Simulation summary

According to DFT-r2SCAN, Au4NCl (I-4m2, #119) has a DOS near EF (about ±0.2 eV) of 0.185 states/eV per atom.
At the LAK level, silver selenide (Ag3Se2) (P-421m, #113) shows a DOS near EF (about ±0.2 eV) of 0.890 states/eV per atom.
According to DFT (LDA), lead tin cadmium selenide (PbSnCdSe3) (I4mm, #107) has a DOS near EF (about ±0.2 eV) of 0.065 states/eV per atom.
According to rSCAN, PbSi2C2Sn (P3m1) has a DOS near EF (about ±0.2 eV) of 0.292 states/eV per atom.
According to DFT-r2SCAN, SnCdSeTe (P4/nmm, #129) (remark: doubtful) has a DOS near EF (about ±0.2 eV) of 0.128 states/eV per atom.
At the DFT-r2SCAN level, WSeO6 (P4mm, #99) (same cell size and shape as WMoO6) (remark: doubtful) shows a DOS near EF (about ±0.2 eV) of 0.259 states/eV per atom.
At the DFT-r2SCAN level, CaY (Pm-3m) (-3% uniaxial strain along [110]) shows a DOS near EF (about ±0.2 eV) of 1.634 states/eV per atom, an average Fermi velocity of 2.329 10⁵ m/s, a strain energy of 2.544 meV per atom and an applied uniaxial stress (σ > 0 for tension) of -0.831 GPa.
According to DFT (LDA), vanadium tungsten nitride (VWN2) (P-3m1, #164) has a DOS near EF (about ±0.2 eV) of 0.486 states/eV per atom, an average Fermi velocity of 5.047 10⁵ m/s, a modulus of rigidity (Hill average) of 252.3 GPa, a Hill Young's modulus EH of 625.6 GPa, an elastic stiffness coefficient c11 of 652.5 GPa and an elastic stiffness coefficient c12 of 267.2 GPa.
According to vdW-DF-C09, PdSeTe (P3m1) has a DOS near EF (about ±0.2 eV) of 0.441 states/eV per atom and an average Fermi velocity of 6.356 10⁵ m/s.
At the DFT-PBEsol level, tungsten phosphide (WP) (P63/mmc, #194) shows a DOS near EF (about ±0.2 eV) of 0.369 states/eV per atom, an average Fermi velocity of 7.012 10⁵ m/s, a modulus of rigidity (Hill average) of 161.1 GPa, a Hill Young's modulus EH of 400.2 GPa, an energy relative to the WC-type phase of 66.39 meV per atom and a Poisson's ratio νH in the Hill approximation of 0.242.
At the DFT-PBE level, titanium aluminum antimonide (Ti6AlSb) (P-6m2, #187) (external pressure of 7.5 GPa) shows a DOS near EF (about ±0.2 eV) of 1.004 states/eV per atom.
At the PW91 level, Ti2CrCN2 (P-3m1, #164) shows a DOS near EF (about ±0.2 eV) of 0.300 states/eV per atom, a spin polarisation near the Fermi level of -13.82 % and a largest local spin magnetic moment μ_spin of 2.296 Bohr magnetons.
At the DFT-r2SCAN level, titanium niobium nitride (Ti2NbN3) (P-3m1, #164) shows a DOS near EF (about ±0.2 eV) of 0.429 states/eV per atom.
At the PBE+D2 level, zirconium telluride (ZrTe2) (P-3m1, #164) shows a DOS near EF (about ±0.2 eV) of 0.334 states/eV per atom and an average Fermi velocity of 5.375 10⁵ m/s.
At the DFT-r2SCAN level, intermetallic Ru2Cu3Al5 (P4/mmm, #123) (remark: doubtful: the k-mesh, or the interpolation on it, may be too coarse) shows a DOS near EF (about ±0.2 eV) of 0.222 states/eV per atom.
At the LDA (VWN) level, a 2D sheet of ordered ReS0.5Se1.5 (remark: doubtful: the cells may differ in a second way, such as a distortion that only some of them made, so their differences needn't come from the stated change) shows a DOS near EF (about ±0.2 eV) of 0.268 states/eV per atom.
According to rVV10, intermetallic AuCu2Sn (F-43m, #216) has a DOS near EF (about ±0.2 eV) of 0.250 states/eV per atom and an average Fermi velocity of 10.05 10⁵ m/s.
At the DFT-PBE level, hcp Cu (uniaxial strain ε = +2% along [11-20]) shows a DOS near EF (about ±0.2 eV) of 0.331 states/eV per atom, an average Fermi velocity of 9.629 10⁵ m/s, a strain energy of 1.647 meV per atom and an applied uniaxial stress (σ > 0 for tension) of 2.356 GPa.
At the DFT-PBEsol level, scandium niobium silicide (ScNbSi4) (F222, #22) shows a DOS near EF (about ±0.2 eV) of 0.351 states/eV per atom.
At the rSCAN level, rock-salt ScSb shows a DOS near EF (about ±0.2 eV) of 0.147 states/eV per atom.
At the DFT-r2SCAN level, copper thallium selenide (Cu2TlSe2) (I4/mmm, #139) (+3% strain along [100], no Poisson relaxation) shows a DOS near EF (about ±0.2 eV) of 0.504 states/eV per atom, a strain energy of 4.438 meV per atom and an applied uniaxial stress (σ > 0 for tension) of 2.217 GPa.
According to DFT-PBEsol, zirconium tantalum carbide (ZrTa3C4) (R-3m, #166) has a DOS near EF (about ±0.2 eV) of 0.292 states/eV per atom.
At the DFT (LDA) level, HfSeTe (P3m1, #156) shows a DOS near EF (about ±0.2 eV) of 0.236 states/eV per atom, an average Fermi velocity of 4.294 10⁵ m/s, a modulus of rigidity (Hill average) of 27.12 GPa, a Hill Young's modulus EH of 65.91 GPa, an elastic stiffness coefficient c11 of 99.64 GPa and an elastic stiffness coefficient c12 of 20.91 GPa.
At the DFT-r2SCAN level, intermetallic Ag3Cu3Sn2 (Pmm2, #25) ((001) in-plane biaxial strain of -1%) shows a DOS near EF (about ±0.2 eV) of 0.266 states/eV per atom and a ⟨σ∥⟩ (tension positive) of -0.953 GPa.